| Crystal | Space group | System | Functional | Remark | Result |
|---|---|---|---|---|---|
| Cr2AgSe4 | Fd-3m, No. 227 | magnetic configuration: parallel | BEEF-vdW | - | V/N 22.5 A^3/atom |
| RuPtCuAl | F-43m, No. 216 | - | PBEsol | doubtful | net magnetic moment μ 0.07 μB/atom |
| rutile VO2 | P42/mnm | +2.25% shear strain between [110] and [001] | PBEsol+U | - | mean density of states in a window of roughly ±0.2 eV centred on EF 0.535 states/eV per atom; spin polarisation in the vicinity of the Fermi level 100 %; largest single-site spin moment (m_max) 1.185 Bohr magnetons |
| V2GaC | R-3m, No. 166 | - | PET-MAD-S 1.6 (machine-learned potential) | - | elastic stiffness constant C44 104.2 GPa; Poisson's ratio νH in the Hill approximation 0.219; isotropic aggregate VP 6.687 km s⁻¹; transverse wave speed cT in a polycrystalline solid 4.013 km s⁻¹; ΘD (elastic) 579.3 K |
| AgCu2AsTe3S | Cm, No. 8 | - | MACE-MPA-0 (machine-learned potential) | - | formation enthalpy -0.08 eV per atom |
| In3Al2P4As | R3m, No. 160 | - | AM05 | - | electron band mass 0.10 m_e |
| Sb2Te3 | R-3c, No. 167 | +2% [1-100] uniaxial strain | LDA | - | strain energy Es -1.498 meV/atom; applied uniaxial stress (σ > 0 for tension) 0.166 GPa |
| UNi2Si2 | P4/nmm, No. 129 | - | PBEsol | - | mean density of states in a window of roughly ±0.2 eV centred on EF 1.777 states/eV per atom; spin polarisation in the vicinity of the Fermi level 72.45 %; largest single-site spin moment (m_max) 1.431 Bohr magnetons; Hill shear modulus 69.48 GPa; VRH-averaged elastic modulus E 184.4 GPa; elastic stiffness constant C11 283.6 GPa |